Computed values

ωB97M-V/SMD//B3LYP-D4 run on Zr–O bond scission in Zr(OH)₃-OZr(OH)₃, a molecular model of ZrO₂, via acidic hydrolysis with H₃O⁺ in water, no further explicit waters, etchant at 1 mol/L, hydrolysis (remark: this method missed its lab check; the metal has fewer neighbors than in many solids, so may react far more easily than its film; the metal may hold too few waters; with so few waters the barrier may be far off; ωB97M-V's barriers on metals are below measured ones; forms with a further bridge, which can be much lower, were left out) finished: gas-phase electronic term ΔE‡_gas of the Gibbs energy of activation at 25 °C = 101.4 kJ/mol, continuum solvation contribution to the Gibbs energy of activation at 25 °C = -34.1 kJ/mol, zero-point vibrational energy (ZPVE) contribution to the Gibbs energy of activation at 25 °C = -7.7 kJ/mol, thermal enthalpy part of the Gibbs energy barrier at 25 °C = -2.0 kJ/mol, entropic component of the activation free energy (−TΔS, 25 °C) = 3.4 kJ/mol
ωB97M-V/SMD//B3LYP-D4 run on the aqueous cleavage of the Si-O bond of Si(OH)3-OSi(OH)3 (a cluster model of SiO2) by water, 6 further explicit waters, in pure water, associative path (remark: this method missed its lab check) finished: gas-phase electronic term ΔE‡_gas of the Gibbs energy of activation at 25 °C = 46.2 kJ/mol, continuum solvation contribution to the Gibbs energy of activation at 25 °C = 14.9 kJ/mol, zero-point vibrational energy (ZPVE) contribution to the Gibbs energy of activation at 25 °C = 7.0 kJ/mol, thermal enthalpy part of the Gibbs energy barrier at 25 °C = -6.3 kJ/mol, entropic component of the activation free energy (−TΔS, 25 °C) = 15.0 kJ/mol
ωB97M-V/SMD//B3LYP-D4 run on the aqueous oxidation of the Al-As bond of Al(OH)2(H2O)-AsH2 (a cluster model of AlAs) by Br2, 3 further explicit waters, etchant at 1 mol/L, multistep oxidation (remark: this method missed its lab check; rough, as its top isn't a saddle; the metal has fewer neighbors than in many solids, so may react far more easily than its film; the metal may hold too few waters; ωB97M-V's barriers on metals are below measured ones) finished: gas-phase electronic term ΔE‡_gas of the Gibbs energy of activation at 25 °C = -145.4 kJ/mol, continuum solvation contribution to the Gibbs energy of activation at 25 °C = 79.8 kJ/mol, zero-point vibrational energy (ZPVE) contribution to the Gibbs energy of activation at 25 °C = 10.7 kJ/mol, thermal enthalpy part of the Gibbs energy barrier at 25 °C = -3.0 kJ/mol, entropic component of the activation free energy (−TΔS, 25 °C) = 62.6 kJ/mol
ωB97M-V/SMD//B3LYP-D4 run on the aqueous cleavage of the Si-O bond of Si(OH)2-O in the ring Si(OH)2O(SiH2O)2 (a cluster model of strained SiO2) by water (helped by NH3), 3 further explicit waters, etchant at 1 mol/L, associative path (remark: this method missed its lab check) finished: gas-phase electronic term ΔE‡_gas of the Gibbs energy of activation at 25 °C = -21.2 kJ/mol, continuum solvation contribution to the Gibbs energy of activation at 25 °C = -3.5 kJ/mol, zero-point vibrational energy (ZPVE) contribution to the Gibbs energy of activation at 25 °C = 16.6 kJ/mol, thermal enthalpy part of the Gibbs energy barrier at 25 °C = -4.0 kJ/mol, entropic component of the activation free energy (−TΔS, 25 °C) = 62.5 kJ/mol
ωB97M-V/SMD//B3LYP-D4 run on the aqueous cleavage of the Al-N bond of Al(OH)2(H2O)-NH2 (a cluster model of AlN) by acid hydrolysis with H3O⁺, 3 further explicit waters, etchant at 1 mol/L, hydrolysis (remark: this method missed its lab check; the metal has fewer neighbors than in many solids, so may react far more easily than its film; the metal may hold too few waters; ωB97M-V's barriers on metals are below measured ones) finished: gas-phase electronic term ΔE‡_gas of the Gibbs energy of activation at 25 °C = 27.9 kJ/mol, continuum solvation contribution to the Gibbs energy of activation at 25 °C = 23.7 kJ/mol, zero-point vibrational energy (ZPVE) contribution to the Gibbs energy of activation at 25 °C = -10.4 kJ/mol, thermal enthalpy part of the Gibbs energy barrier at 25 °C = 1.4 kJ/mol, entropic component of the activation free energy (−TΔS, 25 °C) = -4.2 kJ/mol
ωB97M-V/SMD//B3LYP-D4 run on aqueous oxidation of an edge Si(OH)F-Si linkage in an H-terminated 10-atom Si cluster that represents the (100) surface, by H₂O₂ in the presence of the F⁻ ion, 3 further explicit waters, etchant at 1 mol/L, its parts already together, multistep oxidation (remark: this method missed its lab check) finished: gas-phase electronic term ΔE‡_gas of the Gibbs energy of activation at 25 °C = -116.8 kJ/mol, continuum solvation contribution to the Gibbs energy of activation at 25 °C = 102.9 kJ/mol, zero-point vibrational energy (ZPVE) contribution to the Gibbs energy of activation at 25 °C = -2.4 kJ/mol, thermal enthalpy part of the Gibbs energy barrier at 25 °C = 0.0 kJ/mol, entropic component of the activation free energy (−TΔS, 25 °C) = 55.8 kJ/mol
ωB97M-V/SMD//B3LYP-D4 run on aqueous oxidation of the Ge-Ge bond of Ge(OGeH3)(GeH3)2-GeH3 (a cluster model of germanium under its native oxide) by peracetic acid, 3 further explicit waters, etchant at 1 mol/L, multistep oxidation (remark: this method missed its lab check; probably too high, as this functional overestimates saddles with a long O-O bond; ωB97M-V's barriers for Ge and SiGe are far above those from measured etch rates) finished: gas-phase electronic term ΔE‡_gas of the Gibbs energy of activation at 25 °C = 65.8 kJ/mol, continuum solvation contribution to the Gibbs energy of activation at 25 °C = -21.2 kJ/mol, zero-point vibrational energy (ZPVE) contribution to the Gibbs energy of activation at 25 °C = 1.5 kJ/mol, thermal enthalpy part of the Gibbs energy barrier at 25 °C = 1.9 kJ/mol, entropic component of the activation free energy (−TΔS, 25 °C) = 55.5 kJ/mol
ωB97M-V/SMD//B3LYP-D4 run on reaction of the HF₂⁻ anion with YF₂(H₂O)–OY(OH)₂(H₂O) (model compound for Y₂O₃) that cleaves the Y–O linkage in water, 3 further explicit waters, etchant at 1 mol/L, a path on which the metal first binds the new group (remark: this method missed its lab check; another path, with a much lower barrier, may be taken instead; the metal has fewer neighbors than in many solids, so may react far more easily than its film; the metal may hold too few waters; ωB97M-V's barriers on metals are below measured ones; forms with a further bridge, which can be much lower, were left out) finished: gas-phase electronic term ΔE‡_gas of the Gibbs energy of activation at 25 °C = 18.8 kJ/mol, continuum solvation contribution to the Gibbs energy of activation at 25 °C = 31.4 kJ/mol, zero-point vibrational energy (ZPVE) contribution to the Gibbs energy of activation at 25 °C = -12.0 kJ/mol, thermal enthalpy part of the Gibbs energy barrier at 25 °C = 5.2 kJ/mol, entropic component of the activation free energy (−TΔS, 25 °C) = -14.7 kJ/mol
ωB97M-V/SMD//B3LYP-D4 run on reaction of the F⁻ anion with GeH₂(SiH₃)–SiH₃ (model compound for SiGe) that cleaves the Ge–Si linkage in water, 2 further explicit waters, etchant at 1 mol/L, direct path with no adduct (remark: this method missed its lab check; ωB97M-V's barriers for Ge and SiGe are far above those from measured etch rates) finished: gas-phase electronic term ΔE‡_gas of the Gibbs energy of activation at 25 °C = 24.5 kJ/mol, continuum solvation contribution to the Gibbs energy of activation at 25 °C = 82.8 kJ/mol, zero-point vibrational energy (ZPVE) contribution to the Gibbs energy of activation at 25 °C = -0.3 kJ/mol, thermal enthalpy part of the Gibbs energy barrier at 25 °C = 2.5 kJ/mol, entropic component of the activation free energy (−TΔS, 25 °C) = 43.3 kJ/mol
ωB97M-V/SMD//B3LYP-D4 run on the aqueous cleavage of the Si-Cl bond of Si(SiH3)3-Cl (a cluster model of silicon after a halogen's etch) by F⁻, 1 further explicit water, etchant at 1 mol/L, associative path (remark: this method missed its lab check; rough, as its top isn't a saddle; with so few waters the barrier may be far off) finished: gas-phase electronic term ΔE‡_gas of the Gibbs energy of activation at 25 °C = -107.2 kJ/mol, continuum solvation contribution to the Gibbs energy of activation at 25 °C = 83.7 kJ/mol, zero-point vibrational energy (ZPVE) contribution to the Gibbs energy of activation at 25 °C = 4.8 kJ/mol, entropic component of the activation free energy (−TΔS, 25 °C) = 39.7 kJ/mol
ωB97M-V/SMD//B3LYP-D4 run on the aqueous cleavage of the Si-O bond of Si(OH)3-OSi(OH)F2 (a cluster model of SiO2) by water (helped by H3PO4), 3 further explicit waters, etchant at 1 mol/L, associative path (remark: this method missed its lab check) finished: gas-phase electronic term ΔE‡_gas of the Gibbs energy of activation at 25 °C = 63.9 kJ/mol, continuum solvation contribution to the Gibbs energy of activation at 25 °C = 5.1 kJ/mol, zero-point vibrational energy (ZPVE) contribution to the Gibbs energy of activation at 25 °C = -2.6 kJ/mol, thermal enthalpy part of the Gibbs energy barrier at 25 °C = -6.6 kJ/mol, entropic component of the activation free energy (−TΔS, 25 °C) = 14.0 kJ/mol
ωB97M-V/SMD//B3LYP-D4 run on the aqueous cleavage of the Si-Si bond of SiF-Si at a corner of a ten-atom cage cut from silicon and capped with H, as on a (111) face (a cluster model of silicon) by HF2⁻ with NH4⁺, 3 further explicit waters, etchant at 1 mol/L, its parts already together, associative path (remark: this method missed its lab check) finished: gas-phase electronic term ΔE‡_gas of the Gibbs energy of activation at 25 °C = 48.4 kJ/mol, continuum solvation contribution to the Gibbs energy of activation at 25 °C = -6.5 kJ/mol, zero-point vibrational energy (ZPVE) contribution to the Gibbs energy of activation at 25 °C = -11.4 kJ/mol, thermal enthalpy part of the Gibbs energy barrier at 25 °C = 0.9 kJ/mol, entropic component of the activation free energy (−TΔS, 25 °C) = 53.5 kJ/mol
ωB97M-V/SMD//B3LYP-D4 run on Si-N cleavage reaction in silicon nitride wet etching by aqueous OH⁻ (model cluster Si(OH)₃-NHSiH₃), no further explicit waters, etchant at 1 mol/L, associative path (remark: this method missed its lab check; with so few waters the barrier may be far off; ωB97M-V's Si-N barriers are far below those from measured etch rates) finished: gas-phase electronic term ΔE‡_gas of the Gibbs energy of activation at 25 °C = 9.4 kJ/mol, continuum solvation contribution to the Gibbs energy of activation at 25 °C = 54.3 kJ/mol, zero-point vibrational energy (ZPVE) contribution to the Gibbs energy of activation at 25 °C = -0.2 kJ/mol, thermal enthalpy part of the Gibbs energy barrier at 25 °C = -4.6 kJ/mol, entropic component of the activation free energy (−TΔS, 25 °C) = 11.3 kJ/mol
ωB97M-V/SMD//B3LYP-D4 run on Si–O bond-breaking reaction of the OH⁻ anion with the tin silicate cluster SiF₃-OSn(OH)₃ in water, 3 further explicit waters, etchant at 1 mol/L, associative path (remark: this method missed its lab check; the metal has fewer neighbors than in many solids, so may react far more easily than its film; the metal may hold too few waters; forms with a further bridge, which can be much lower, were left out) finished: gas-phase electronic term ΔE‡_gas of the Gibbs energy of activation at 25 °C = 74.7 kJ/mol, continuum solvation contribution to the Gibbs energy of activation at 25 °C = -44.5 kJ/mol, zero-point vibrational energy (ZPVE) contribution to the Gibbs energy of activation at 25 °C = -7.0 kJ/mol, thermal enthalpy part of the Gibbs energy barrier at 25 °C = -6.2 kJ/mol, entropic component of the activation free energy (−TΔS, 25 °C) = 13.5 kJ/mol
ωB97M-V/SMD//B3LYP-D4 run on the aqueous cleavage of the Si-O bond of SiF3-OGa(OH)2(H2O) (a cluster model of a silicate of Ga) by water (helped by H3PO4), 3 further explicit waters, etchant at 1 mol/L, associative path (remark: this method missed its lab check; the vibrations don't confirm a saddle; the metal has fewer neighbors than in many solids, so may react far more easily than its film; the metal may hold too few waters; forms with a further bridge, which can be much lower, were left out) finished: gas-phase electronic term ΔE‡_gas of the Gibbs energy of activation at 25 °C = -20.5 kJ/mol, continuum solvation contribution to the Gibbs energy of activation at 25 °C = 67.4 kJ/mol, zero-point vibrational energy (ZPVE) contribution to the Gibbs energy of activation at 25 °C = -9.3 kJ/mol, thermal enthalpy part of the Gibbs energy barrier at 25 °C = 3.6 kJ/mol, entropic component of the activation free energy (−TΔS, 25 °C) = -9.9 kJ/mol
ωB97M-V/SMD//B3LYP-D4 run on the aqueous cleavage of the Si-H bond of Si-H at a corner of a ten-atom cage cut from silicon and capped with H, as on a (111) face (a cluster model of silicon) by F⁻ with NH4⁺, 3 further explicit waters, etchant at 1 mol/L, its parts already together, associative path (remark: this method missed its lab check) finished: gas-phase electronic term ΔE‡_gas of the Gibbs energy of activation at 25 °C = 37.2 kJ/mol, continuum solvation contribution to the Gibbs energy of activation at 25 °C = 57.0 kJ/mol, zero-point vibrational energy (ZPVE) contribution to the Gibbs energy of activation at 25 °C = -12.8 kJ/mol, thermal enthalpy part of the Gibbs energy barrier at 25 °C = 3.2 kJ/mol, entropic component of the activation free energy (−TΔS, 25 °C) = 49.5 kJ/mol
ωB97M-V/SMD//B3LYP-D4 run on aqueous-phase Si–O bond scission by HF + H₃O⁺ in the SiGe model cluster SiH₂(GeH₃)-OH, 3 further explicit waters, etchant at 1 mol/L, its parts already together, associative path (remark: this method missed its lab check) finished: gas-phase electronic term ΔE‡_gas of the Gibbs energy of activation at 25 °C = -14.8 kJ/mol, continuum solvation contribution to the Gibbs energy of activation at 25 °C = 4.5 kJ/mol, zero-point vibrational energy (ZPVE) contribution to the Gibbs energy of activation at 25 °C = 5.1 kJ/mol, thermal enthalpy part of the Gibbs energy barrier at 25 °C = 0.4 kJ/mol, entropic component of the activation free energy (−TΔS, 25 °C) = 50.7 kJ/mol